Simulation summary

crystal  case  functional  remark  result
amorphous In-Ga-Zn oxide (In:Ga:Zn = 2:1:3)  Zn atom (bonded to 4 O; 2.91 Å from the defect) at interstitial H (charge +1; as a hydroxyl; nearest metals In at 2.5 Å, In at 2.7 Å, In at 2.8 Å, Zn at 2.9 Å and Zn at 3.1 Å)  LAK on r2SCAN geometries  such values missed their lab check; a learned potential made the glass  nuclear quadrupole coupling constant C_Q of ⁶⁷Zn 32.6 MHz
amorphous Ga-Zn oxide (Ga:Zn = 1:5)  Zn atom (bonded to 4 O and 1 H; to 4 O without the defect; 1.76 Å from the defect) at an O vacancy with one H 2.3 Å away (charge -1; as H on metal; the missing O was bonded to 2 Ga and 1 Zn; the metals nearest to the vacant site are Ga at 1.6 Å, Ga at 1.8 Å, Zn at 2.5 Å, Zn at 2.9 Å and Zn at 3.3 Å)  DFT-r2SCAN  such values missed their lab check; a learned potential made the glass; metals trap two of the electrons, and in HSE06 such forms are almost never as stable as charge +1; the sign means little, as η is near 1  nuclear quadrupole coupling constant C_Q of ⁶⁷Zn 15.3 MHz; asymmetry parameter of the nuclear quadrupole interaction 0.96